## triclinic ordered Sn0.75Ge0.25S2 (space group P1)
PBEsol+D3(BJ) results
remark: doubtful: it relaxed to a cell whose proportions differ from the given one's by over 8%
enthalpy of mixing ΔH_mix from the Pna21 end members SnS2 and GeS2: -1.145 meV/atom